- Sb(SeO3)2 (R3): r2SCAN+rVV10 R(450 nm) 20 %, R(550 nm) 17 %, R(633 nm) 14 %, R(650 nm) 13 %
- rhombohedral ThPtAl4Ge2 (R-3m): r²SCAN Ge quadrupolar coupling constant CQ (absolute value) 15.0 MHz, highest NQR transition frequency for Ge 2.51 MHz
- orthorhombic AlNS2Cl4 (Pnma): r2SCAN+rVV10 mean atoms-in-molecules (AIM) basin volume for Al 4.5 Å3, mean atoms-in-molecules (AIM) basin volume for N 14.6 Å3, mean atoms-in-molecules (AIM) basin volume for S 24.5 Å3, mean atoms-in-molecules (AIM) basin volume for Cl 33.9 Å3
- orthorhombic Sc6Fe2Si (Immm): r²SCAN avg. Bader charge (Sc) 1.14 e, avg. Bader charge (Fe) -2.16 e, avg. Bader charge (Si) -2.51 e
- tetragonal Rb3KS2 (P-4m2): r2SCAN+rVV10 formation energy from the elements -1.23 eV/atom
- Li5AlO4 (Pbca): r2SCAN with spin–orbit coupling band gap Eg including spin-orbit coupling (r2SCAN) 5.62 eV
- tetragonal Ta3Au4 (I4/mmm): r²SCAN N(EF) including spin-orbit coupling 0.69 per eV per atom
- SnMo6S8 (R-3): r²SCAN number of 5s electrons per tin atom in filled states 1.9, centre of gravity of the occupied Sn 5s states with respect to the Fermi energy -6.01 eV, number of 5p electrons per tin atom in filled states 1.5, number of 4d electrons per molybdenum atom in filled states 5.1, centre of gravity of the occupied Mo 4d states with respect to the Fermi energy -2.62 eV, number of 3p electrons per sulfur atom in filled states 4.5
- orthorhombic SrRh2Ga5 (Immm): r²SCAN NN Rh–Ga separation 2.37 angstrom, NN Sr–Ga separation 3.35 angstrom
- cubic AgAlCr4Te8 (F-43m): r2SCAN+rVV10 density of states effective mass for electrons 0.091 m₀, 300 K effective density of conduction-band states NC 6.9e+17 per cm³, gap to the next-higher conduction band in the same spin channel 1.04 eV, separation between the spin-up and spin-down conduction band minima 0.21 eV, effective hole mass 0.81 m₀, hole DOS effective mass 1.8 m₀
- Cs4Rb2ZnCoO5 (Cm): r2SCAN+U density of states effective mass for electrons 0.44 m₀, 300 K effective density of conduction-band states NC 7.4e+18 per cm³, gap to the next-higher conduction band in the same spin channel 0.76 eV, hole DOS effective mass 22 m₀, effective density of states in the valence band at 300 K 2.5e+21 per cm³, energy separation to the next valence band of the same spin 0.13 eV
- C6H6ClNO2 (P21/c): r2SCAN+rVV10 energy above the ground-state hull 350 meV per atom, cohesion energy 4.75 eV/atom, calculated density 1.62 g/cm3
- tetragonal LaIrPH (P4/nmm): r²SCAN CIELAB lightness L* 73, CIELAB a* 1, CIELAB b* 3, C*ab 3
- orthorhombic KV2SbO8 (Pnma): r²SCAN CBM effective mass 3.70 m₀
- hexagonal BaZnSn (P6_3/mmc): r²SCAN width of the hyperbolic region 0.00 eV, absorptive part ε2 of the interband dielectric function averaged from 800 to 2500 nm 15
- Pd8Ga2Te (C2/m): r²SCAN avg. Bader charge (Pd) -0.21 e, avg. Bader charge (Ga) 0.68 e, avg. Bader charge (Te) 0.32 e